Simulation summary

r²SCAN gives TiTaMo6 (space group P4/mmm) a mean Ti Bader volume of 10.0 Å^3, a mean Ta Bader volume of 14.9 Å^3 and a mean Mo Bader volume of 17.0 Å^3.

r2SCAN + SOC gives CaKP (space group P4/nmm, no. 129) a magnitude of the valence-band spin splitting of 0.00 meV, a coefficient α of the SOC-induced valence-band spin splitting of 0.00 eV Å, a conduction-electron spin splitting of 0.00 meV and a CB spin-splitting coefficient α of 0.00 eV Å.

r2SCAN+rVV10 predicts that C3H3O2Br (space group Cmc21) has an electron effective mass along c of 4.5 m_0, a me*[100] of 5.0 m_0 and an effective electron mass in the b direction of 10 m_0.

r2SCAN+U gives FeRb2GeF6 (space group Immm, no. 71) an EFG tensor eigenvalue Vzz for Ge of -1.12 ×10²¹ V/m², a Ge-site field-gradient asymmetry parameter of 0.18, a magnitude of e²qQ/h at the Ge site of 5.29 MHz and a highest ν_NQR(Ge) of 0.879 MHz.

r²SCAN predicts that In2Zn9Ca (space group R-3m, no. 166) has a N(EF) of 0.33 per eV per atom.

r²SCAN gives Al2HfSc4 (space group R-3m, no. 166) a ρλ product along the least favorable axis of 42.4 ×10⁻¹⁶ Ω m².

r²SCAN gives Zn2TiZr2 (space group Cmmm, no. 65) a Zr 4d electron count per atom (filled states) of 3.4, a DOS-weighted average of E − EF over occupied Zr 4d states of -1.43 eV, a Ti 3d electron count per atom (filled states) of 2.8, a DOS-weighted average of E − EF over occupied Ti 3d states of -0.98 eV, a Zn 3d electron count per atom (filled states) of 9.9 and a DOS-weighted average of E − EF over occupied Zn 3d states of -7.18 eV.

r²SCAN predicts that MoTiGd2O8 (space group I-4, no. 82) has an electron effective mass of 3.70 m_0.

r²SCAN gives Sn3Zn2O8 (space group C2/m, no. 12) an O 2p electron count per atom (filled states) of 5.1 and an occupied O 2p band centre relative to the VBM of -2.46 eV.

r²SCAN gives HfLiNaF6 (space group P-31c, no. 163) a nearest-neighbour Hf–F distance of 2.00 angstrom, a nearest-neighbour Li–F distance of 2.03 angstrom and a nearest-neighbour Na–F distance of 2.32 angstrom.

r²SCAN gives InZnCu2S4 (space group I-42m, no. 121) a magnitude of e²qQ/h at the Zn site of 2.58 MHz, a highest ν_NQR(Zn) of 0.775 MHz, an EFG tensor eigenvalue Vzz for In of 0.03 ×10²¹ V/m², an EFG tensor eigenvalue Vzz for S of 4.30 ×10²¹ V/m², a S-site field-gradient asymmetry parameter of 0.35 and a magnitude of e²qQ/h at the S site of 7.22 MHz.

HSE predicts that Fe2YO4 (space group C2/m, no. 12) has a calculated VBM–CBM gap of 0.87 eV.

HSE predicts that Ti13Se24 (space group P-1) has a calculated VBM–CBM gap of 0.00 eV.

r²SCAN gives Ga6TaHf (space group P4/mmm, no. 123) a magnitude of e²qQ/h at the Ta site of 1241 MHz and a highest ν_NQR(Ta) of 266 MHz.

r²SCAN gives ZrHo2S5 (space group Pnma, no. 62) an average volume per atom of 20.1 Å3/atom.

r2SCAN+rVV10 predicts that LaCaBa2S4 (space group P2/m, no. 10) has a mean Ba Bader volume of 27.2 Å^3, a mean Ca Bader volume of 14.1 Å^3, a mean La Bader volume of 22.2 Å^3 and a mean S Bader volume of 33.0 Å^3.

r²SCAN gives Ni7Ce2 (space group P63/mmc, no. 194) a Ce 5d PDOS at EF (states/eV/Ce atom) of 0.53, a Ce 4f PDOS at EF (states/eV/Ce atom) of 1.47 and a Ni 3d PDOS at EF (states/eV/Ni atom) of 0.69.

r2SCAN+U predicts that RuMnBi2O8 (space group Cmmm, no. 65) has a normalized volume derivative of the magnetic moment, (V/M)(dM/dV) of 0.65 and a bulk modulus B of 156 GPa.

r²SCAN gives ScMnMgS4 (space group C2/c, no. 15) a mean Mg Bader volume of 6.5 Å^3, a mean Mn Bader volume of 10.4 Å^3, a mean Sc Bader volume of 10.0 Å^3 and a mean S Bader volume of 29.4 Å^3.

r²SCAN gives the 119Sn Mössbauer spectrum of Sn3GaCa4 (space group Pmm2, no. 25) a ⟨δ⟩ relative to CaSnO3 or SnO2 of 1.94 mm/s.

r2SCAN+U predicts that OsCuLi4O6 (space group C2, no. 5) has a ΔHf of -1.70 eV atom⁻¹.

r²SCAN predicts that Cd3KRbO4 (space group Cm, no. 8) has an average volume per atom of 18.6 Å3/atom.

HSE gives EuCrO4 (space group I41/amd) a calculated VBM–CBM gap of 0.86 eV.

r2SCAN+rVV10 shifted to the HSE06 gap gives SbP3Se9 (space group Cc, no. 9) a long-wavelength refractive index of 2.84, a clamped-ion dielectric permittivity ε(∞) of 8.05, a 589 nm refractive index of 3.48, an optical anisotropy Δn in the long-wavelength limit of 0.323, a Δn at 589 nm of 0.488 and a direct absorption edge (α = 1 μm⁻¹) of 1.92 eV.